## ZnFeMoO₄ in Imma
r2SCANh results
r2SCANh band gap: 1.27 eV
offset of the lowest direct bandgap above the fundamental bandgap with the r2SCANh hybrid functional: 0.06 eV

## LuNiGe3 in Cmmm
DFT (r2SCAN) results
net spin moment: 0.00 μB/atom

## Ag₂LaLuS₄ in Pc
DFT (r2SCAN) results
calculated VBM–CBM gap: 2.16 eV

## MnBe3 in Pm-3m
DFT (LDA) results
net spin moment: 0.18 μB/atom

## Ba₂NiTcO₆ in Fm3̄m
r2SCAN+U results
mass per unit volume: 6.75 g/cc
formation energy ΔEcp relative to the most competing phases: -15 meV atom⁻¹
DOS at EF: 0.46 per eV per atom

## NiHfN in P4/nmm
DFT (PBE) results
volume: 11.8 Å³/atom

## PbSiF6 in P312
DFT (PBE) results
volume: 15.5 Å³/atom

## LiV₄S₈ in P6₃/mmc
DFT (PBEsol) results
mass per unit volume: 3.60 g/cc
DOS at EF: 0.56 per eV per atom

## Li3Rh3In2 in Pn-3m
DFT (r2SCAN) results
mass per unit volume: 7.80 g/cc
formation energy ΔEcp relative to the most competing phases: -41 meV atom⁻¹
energy of cohesion: 3.65 eV per atom
DOS at EF: 0.26 per eV per atom

## Sr2LuTaO6 in Fm-3m
DFT (r2SCAN) results
K0: 161 GPa

## Rb₂NiPdF₆ in Fm3̄m
r2SCAN+U results
mass per unit volume: 5.10 g/cc
formation energy ΔEcp relative to the most competing phases: 3 meV atom⁻¹

## CeRu₂Al₂ in P3̄m1
DFT (r2SCAN) results
formation energy from the elements: -0.43 eV per atom